Ag-Au-In compound Ag₂Au₄In in Cm; PET-OMAD-S (machine-learned potential); Hill shear modulus: 26.30 GPa; Hill-averaged Young's modulus: 73.85 GPa; highest zone-center phonon frequency of the computed cell: 142.6 1/cm; energy relative to the composition-weighted average of Ag₆In and Au₆In in their C2/m forms: -35.96 meV atom⁻¹; Voigt-Reuss-Hill Poisson ratio ν_VRH: 0.404; longitudinal wave speed cL in a polycrystal: 3.269 km/s
cadmium mercury zinc selenide (CdHgZn₂Se₄) in P4̄2m; Stillinger-Weber (force field); Hill shear modulus: 25.67 GPa; Hill-averaged Young's modulus: 67.22 GPa; second-order elastic constant C11: 88.67 GPa; second-order elastic constant C12: 49.58 GPa; second-order elastic constant C13: 42.61 GPa; second-order elastic constant C33: 83.22 GPa
CdMgSTe₃Zn₂ in Cm; PET-OMAD-S (machine-learned potential); Hill shear modulus: 17.76 GPa; Hill-averaged Young's modulus: 47.26 GPa; highest zone-center phonon frequency of the computed cell: 316.7 1/cm; energy relative to the composition-weighted average of MgCdZn₂S₄ and MgCdZn₂Te₄ in their P4̄2m forms: 30.80 meV atom⁻¹; Voigt-Reuss-Hill Poisson ratio ν_VRH: 0.330; longitudinal wave speed cL in a polycrystal: 3.733 km/s
Fe-Pd-Ni compound FePdNi₄ in F4̄3m; MACE-MPA-0 (machine-learned potential); Hill shear modulus: 80.89 GPa; Hill-averaged Young's modulus: 213.3 GPa; second-order elastic constant C11: 286.8 GPa; second-order elastic constant C12: 150.8 GPa; second-order elastic constant C44: 90.82 GPa; Voigt-Reuss-Hill Poisson ratio ν_VRH: 0.319
Nb-Fe-Ni-Sn compound Nb₂FeNiSn₂ in I4̄2d; PET-OMat-S (machine-learned potential); Hill shear modulus: 72.71 GPa; Hill-averaged Young's modulus: 187.2 GPa; second-order elastic constant C11: 271.9 GPa; second-order elastic constant C12: 84.47 GPa; second-order elastic constant C13: 83.32 GPa; second-order elastic constant C33: 277.1 GPa
magnesium zinc mercury oxide (MgZnHg₂O₄) in P1̄; SevenNet-0 (machine-learned potential); Hill shear modulus: 26.66 GPa; Hill-averaged Young's modulus: 71.77 GPa; highest zone-center phonon frequency of the computed cell: 622.9 1/cm; energy relative to the composition-weighted average of MgHgO₂ and ZnHgO₂ in their C2/c forms: -4.283 meV atom⁻¹; Voigt-Reuss-Hill Poisson ratio ν_VRH: 0.346; longitudinal wave speed cL in a polycrystal: 3.685 km/s
tantalum chromium ruthenium nitride (Ta₄Cr₃RuN₄) in I4mm; PET-OMat-S (machine-learned potential); Hill shear modulus: 137.3 GPa; Hill-averaged Young's modulus: 355.9 GPa; highest zone-center phonon frequency of the computed cell: 570.6 1/cm; energy relative to the composition-weighted average of TaCrN and TaRuN in their P4/nmm forms: 16.33 meV atom⁻¹; Voigt-Reuss-Hill Poisson ratio ν_VRH: 0.296; longitudinal wave speed cL in a polycrystal: 6.154 km/s
Ga₃InS₂Te₂ in P3m1; rVV10; Hill shear modulus: 15.06 GPa; Hill-averaged Young's modulus: 38.50 GPa; second-order elastic constant C11: 65.06 GPa; second-order elastic constant C12: 22.57 GPa; second-order elastic constant C13: 14.14 GPa; second-order elastic constant C33: 38.89 GPa
Pd-Rh-Pt compound PdRh₂Pt in I4̄m2; SevenNet-l3i5 (machine-learned potential); Hill shear modulus: 70.99 GPa; Hill-averaged Young's modulus: 193.3 GPa; second-order elastic constant C11: 287.2 GPa; second-order elastic constant C12: 200.0 GPa; second-order elastic constant C13: 206.2 GPa; second-order elastic constant C33: 294.0 GPa
indium scandium oxide (InScO₃) in P6₃/mmc; PET-OMAD-S (machine-learned potential); Hill shear modulus: 61.82 GPa; Hill-averaged Young's modulus: 164.2 GPa; second-order elastic constant C11: 260.8 GPa; second-order elastic constant C12: 165.1 GPa; second-order elastic constant C13: 87.33 GPa; second-order elastic constant C33: 247.0 GPa
Mg-Ti-Au compound MgTi₂Au₃ in P4/mmm; EAM (force field) (remark: doubtful: it relaxed to a cell whose proportions differ from the given one's by over 8%); Hill shear modulus: 24.51 GPa; Hill-averaged Young's modulus: 67.91 GPa; second-order elastic constant C11: 146.2 GPa; second-order elastic constant C12: 58.84 GPa; second-order elastic constant C13: 89.53 GPa; second-order elastic constant C33: 123.4 GPa
Ge₄Mo₃Si₂ in C222; PBEsol; Hill shear modulus: 129.2 GPa; Hill-averaged Young's modulus: 316.9 GPa; Voigt-Reuss-Hill Poisson ratio ν_VRH: 0.226; longitudinal wave speed cL in a polycrystal: 6.677 km/s; transverse wave speed cT in a polycrystalline solid: 3.972 km/s; elastic-constant Debye temperature TD: 539.5 K
Hf₂N₂S in I4/mmm; PET-OMAD-S (machine-learned potential); Hill shear modulus: 27.32 GPa; Hill-averaged Young's modulus: 76.68 GPa; second-order elastic constant C11: 157.1 GPa; second-order elastic constant C12: 112.2 GPa; second-order elastic constant C13: 107.4 GPa; second-order elastic constant C33: 242.1 GPa
Sr3PtO4 in I4/mmm; MACE-MPA-0 (machine-learned potential); Hill shear modulus: 26.83 GPa; Hill-averaged Young's modulus: 73.30 GPa; second-order elastic constant C11: 214.1 GPa; second-order elastic constant C12: 106.8 GPa; second-order elastic constant C13: 22.07 GPa; second-order elastic constant C33: 140.0 GPa
silver copper chloride (Ag₃CuCl₄) in I4̄2m; MACE-MPA-0 (machine-learned potential); Hill shear modulus: 3.72 GPa; Hill-averaged Young's modulus: 10.79 GPa; second-order elastic constant C11: 38.15 GPa; second-order elastic constant C12: 33.60 GPa; second-order elastic constant C13: 33.26 GPa; second-order elastic constant C33: 37.97 GPa
CsNaS in R-3m; PBEsol; Hill shear modulus: 6.88 GPa; Hill-averaged Young's modulus: 17.78 GPa; second-order elastic constant C11: 25.81 GPa; second-order elastic constant C12: 9.99 GPa; second-order elastic constant C13: 12.43 GPa